First-principles data

According to r2SCAN, a neutral vacant Tl site (VTl) in Cs4TlBi3 intermetallic (Pmm2, #25) (32-atom cell, from the pure elements) has a formation energy of 0.86 eV.

At the PBEsol level, a neutral Ir vacancy (4-fold site) in Y2Ir3CoGa4 (P-4m2) (30-atom cell, from the pure elements) shows a formation energy of 1.05 eV.

According to PET-MAD-S 1.6 (machine-learned potential), a neutral native Cd interstitial (Cd_i) in ordered Cd0.75Hg0.25Se (Pm, #6) (under -1.2% of biaxial strain in the (100) plane ({0001} on the underlying hexagonal axes), 32-atom cell, from the pure elements) (remark: doubtful: a label or description may not fit the structure that was computed) has a formation energy of 0.68 eV.

At the PBEsol level, a neutral native Sc interstitial (Sc_i) in scandium aluminum germanide ScAlGe (P4/nmm, #129) (24-atom cell, from the pure elements) shows a formation energy of 4.22 eV.

According to rSCAN, a neutral As antisite on the Ga site (AsGa) (site 3 of 4) in Al3Ga4P4As3 (R3m, #160) (42-atom cell, from the pure elements) (remark: doubtful: it includes the strain energy of another functional's geometry) has a formation energy of 2.66 eV.

According to HSE06, a neutral vacant Pd site (VPd) in La2Pd2Au3 intermetallic (C2/m, #12) (28-atom cell, from the pure elements) (remark: doubtful: it includes the strain energy of another functional's geometry) has a formation energy of 1.32 eV.

According to PET-OMat-S (machine-learned potential), a neutral La antisite on the Ag site (LaAg) in LaAg3Zn2 intermetallic (P6/mmm, #191) (36-atom cell, from the pure elements) has a formation energy of 0.68 eV.

At the OFR2 level, a neutral vacant Pt site (VPt) (next to 6 Pt, 1 Sc and 7 Y) in Y5ScPt6 intermetallic (C2/m, #12) (24-atom cell, from the pure elements) (remark: doubtful: it includes the strain energy of another functional's geometry) shows a formation energy of 2.11 eV.

According to r2SCAN, a neutral vacant Zr site (VZr) (14-fold site) in zirconium platinum nitride Zr3PtN (Cmcm, #63) (30-atom cell, from the pure elements) has a formation energy of 3.97 eV.

According to r2SCAN, a neutral Ru antisite on the Y site (RuY) (14-fold site) in Y4RuPt3 intermetallic (P4/mmm, #123) (32-atom cell, from the pure elements) has a formation energy of 3.76 eV.

According to r2SCAN, a neutral vacant Mg site (VMg) (14-fold site) in Mg5GaSn intermetallic (P4/mmm, #123) (28-atom cell, from the pure elements) has a formation energy of -0.15 eV.

At the PBEsol level, a neutral vacant Nb site (VNb) (next to 12 Mn, 3 Nb and 1 Si) in niobium manganese silicide Nb3Mn8Si (P3m1, #156) (36-atom cell, from the pure elements) shows a formation energy of 3.96 eV.

At the MACE-MPA-0+D3(BJ) (machine-learned potential) level, a neutral O interstitial defect (O_i) in ThRb2Cl2I4 (C2/m, #12) (36-atom cell, from the pure elements) shows a formation energy of -1.33 eV.

According to PET-MAD-S 1.6 (machine-learned potential), a neutral Nb antisite on the Ta site (NbTa) in titanium tantalum niobium carbide TiTa2NbC4 (P4/mmm, #123) (32-atom cell, from the pure elements) has a formation energy of 0.10 eV.

According to PBEsol, a neutral Y antisite on the Sr site (YSr) in SrLaY2Co intermetallic (P4/mmm, #123) (30-atom cell, from the pure elements) has a formation energy of 0.10 eV.

At the HSE06 level, a neutral Bi antisite on the Ca site (BiCa) in CaPd3Bi intermetallic (Imma, #74) (30-atom cell, from the pure elements) (remark: doubtful: it includes the strain energy of another functional's geometry) shows a formation energy of 1.60 eV.